HSE run on amorphous Si2N2O, interstitial Mg, mean over sites (remark: this method missed its lab check in oxides; a learned potential made the glass) finished: vertical (Franck–Condon) 0 → +1 transition level above the VBM = 0.73 eV, vertical transition level (0 → +1), depth below the conduction band minimum = 3.97 eV
HSE run on a-Zr33.33O66.67 (at.%), substitutional Ga impurity at the Zr site (Ga_Zr) (remark: this method missed its lab check; a learned potential made the glass) finished: spread (1σ) across sites of the vertical defect level above Ev for charge 0 to -1 = 0.39 eV, spread (1σ) across sites of the vertical defect level above Ev for charge -2 to -1 = 0.47 eV, spread (1σ) across sites of the vertical defect level above Ev for charge -3 to -2 = 0.45 eV
r²SCAN+rVV10 run on a-(Al2O3)0.573(HfO2)0.291(La2O3)0.137 (remark: a learned potential made the glass) finished: Cahill–Pohl κ_min at 300 K = 1.1 W m⁻¹ K⁻¹, κ_min (Cahill-Pohl, high-T limit) = 1.3 W m⁻¹ K⁻¹, compressional wave velocity = 5.90 km s⁻¹, transverse acoustic velocity = 3.14 km s⁻¹
r²SCAN+rVV10 run on amorphous Ti61La39 oxide (remark: a learned potential made the glass; this method failed its lab check; its conductivities tend to be low) finished: Allen–Feldman thermal conductivity κAF at T = 100 K = 0.415 W m⁻¹ K⁻¹, Allen–Feldman thermal conductivity κAF at T = 150 K = 0.584 W m⁻¹ K⁻¹, Allen–Feldman thermal conductivity κAF at T = 200 K = 0.709 W m⁻¹ K⁻¹, Allen–Feldman thermal conductivity κAF at T = 250 K = 0.798 W m⁻¹ K⁻¹, Allen–Feldman thermal conductivity κAF at T = 400 K = 0.941 W m⁻¹ K⁻¹, Allen–Feldman thermal conductivity κAF at T = 500 K = 0.986 W m⁻¹ K⁻¹
r²SCAN+rVV10 run on a-Ge24As12Te64 (remark: a learned potential made the glass) finished: vibrational specific heat (harmonic, T = 100 K) = 0.181 J g⁻¹ K⁻¹, vibrational specific heat (harmonic, T = 150 K) = 0.205 J g⁻¹ K⁻¹, vibrational specific heat (harmonic, T = 200 K) = 0.215 J g⁻¹ K⁻¹, vibrational specific heat (harmonic, T = 250 K) = 0.220 J g⁻¹ K⁻¹, vibrational specific heat (harmonic, T = 300 K) = 0.224 J g⁻¹ K⁻¹, vibrational specific heat (harmonic, T = 400 K) = 0.227 J g⁻¹ K⁻¹
r²SCAN+rVV10 run on amorphous Si61P25Al14 oxide (remark: a learned potential made the glass; the cells have voids; this method failed its lab check; its conductivities tend to be low) finished: Allen–Feldman thermal conductivity κAF at T = 600 K = 1.03 W m⁻¹ K⁻¹
HSE run on amorphous Y2O3, Sr on Y's site (remark: this method missed its lab check; a learned potential made the glass) finished: spread (1σ) across sites of the vertical defect level above Ev for charge 0 to -1 = 0.58 eV
r²SCAN+rVV10 run on a-(HfO2)0.543(ZrO2)0.309(Lu2O3)0.064(TiO2)0.085 (remark: a learned potential made the glass) finished: vibrational specific heat (harmonic, T = 500 K) = 0.379 J g⁻¹ K⁻¹, vibrational specific heat (harmonic, T = 600 K) = 0.392 J g⁻¹ K⁻¹
r²SCAN with HSE06's shift run on a-Ge7As25Sb6Te62 (remark: a learned potential made the glass) finished: n(1550 nm) = 4.653
HSE run on a-Ti33.33O66.67 (at.%), Au at an interstitial site (Au_i), ⟨…⟩ over sites (remark: this method missed its lab check; a learned potential made the glass; only 2 of 6 sites gave a value) finished: vertical (Franck–Condon) -1 → 0 transition level above the VBM = 2.09 eV, vertical transition level (-1 → 0), depth below the conduction band minimum = 2.14 eV
r²SCAN run on Fe64Si20B16 metallic glass (remark: a learned potential made the glass) finished: vibrational specific heat (harmonic, T = 100 K) = 0.240 J g⁻¹ K⁻¹, vibrational specific heat (harmonic, T = 150 K) = 0.350 J g⁻¹ K⁻¹, vibrational specific heat (harmonic, T = 200 K) = 0.419 J g⁻¹ K⁻¹, vibrational specific heat (harmonic, T = 250 K) = 0.463 J g⁻¹ K⁻¹, vibrational specific heat (harmonic, T = 300 K) = 0.492 J g⁻¹ K⁻¹, vibrational specific heat (harmonic, T = 400 K) = 0.526 J g⁻¹ K⁻¹
r²SCAN run on a-(La2O3)0.613(ZrO2)0.387 (remark: a learned potential made the glass) finished: low-frequency dielectric constant = 26.037
r²SCAN+rVV10 run on a-Ge24Te44Se32 (remark: a learned potential made the glass) finished: volumetric mass density = 4.91 g/cm3
r²SCAN run on a-As8Se92 (remark: a learned potential made the glass) finished: low-frequency dielectric constant = 9.145
r²SCAN with HSE06's shift run on a-(HfO2)0.75(SiO2)0.13(GeO2)0.12 (remark: a learned potential made the glass) finished: computed Tauc gap = 5.531 eV, n(633 nm) = 1.961
r²SCAN+rVV10 run on a-As22Sb39Te39 (remark: a learned potential made the glass) finished: vibrational specific heat (harmonic, T = 500 K) = 0.217 J g⁻¹ K⁻¹, vibrational specific heat (harmonic, T = 600 K) = 0.218 J g⁻¹ K⁻¹
HSE run on a-Sn33.33O66.67 (at.%), Mg at an interstitial site (Mg_i) (remark: this method failed its lab check; a learned potential made the glass; only 3 of 6 sites gave a value; the carrier often lies away from the defect) finished: site-to-site standard deviation of the ε(+1/0) transition level relative to the valence band maximum = 0.07 eV
r²SCAN+rVV10 run on a-(Al2O3)0.53(Y2O3)0.179(HfO2)0.291 (remark: a learned potential made the glass) finished: average Z*(Al) = 2.81 e, average Z*(Hf) = 4.59 e, average Z*(O) = -2.09 e, average Z*(Y) = 3.71 e
r²SCAN+rVV10 run on a-(SiO2)0.671(Al2O3)0.22(ZrO2)0.11 (remark: a learned potential made the glass) finished: electronic dielectric constant = 2.49, εs = 5.74
r²SCAN+rVV10 run on amorphous Zn68Sn25Al7 oxide (remark: a learned potential made the glass; this method failed its lab check; its conductivities tend to be low) finished: Allen–Feldman thermal conductivity κAF at T = 600 K = 0.897 W m⁻¹ K⁻¹
r²SCAN+rVV10 run on a-Si0.54Al0.46O0.867N0.602 (remark: a learned potential made the glass; this method failed its lab check; its conductivities tend to be low) finished: Allen–Feldman thermal conductivity κAF at T = 100 K = 0.493 W m⁻¹ K⁻¹, Allen–Feldman thermal conductivity κAF at T = 150 K = 0.774 W m⁻¹ K⁻¹, Allen–Feldman thermal conductivity κAF at T = 200 K = 0.985 W m⁻¹ K⁻¹, Allen–Feldman thermal conductivity κAF at T = 250 K = 1.14 W m⁻¹ K⁻¹, Allen–Feldman thermal conductivity κAF at T = 400 K = 1.41 W m⁻¹ K⁻¹, Allen–Feldman thermal conductivity κAF at T = 500 K = 1.51 W m⁻¹ K⁻¹
r²SCAN+rVV10 run on a-(ZnO)0.532(SnO2)0.404(Ga2O3)0.064 (remark: a learned potential made the glass; this method failed its lab check; its conductivities tend to be low) finished: Allen–Feldman thermal conductivity κAF at T = 600 K = 0.949 W m⁻¹ K⁻¹
r²SCAN with HSE06's shift run on a-Ge17Sb34Se49 (remark: a learned potential made the glass; this method failed a lab check: Tauc gap, between like materials) finished: computed Tauc gap = 0.850 eV
r²SCAN+rVV10 run on a-(ZnO)0.724(In2O3)0.149(SnO2)0.126 (remark: a learned potential made the glass; this method failed its lab check; its conductivities tend to be low) finished: κAF at 300 K = 0.809 W m⁻¹ K⁻¹, thermal diffusivity a (T = 300 K) = 0.303 mm²/s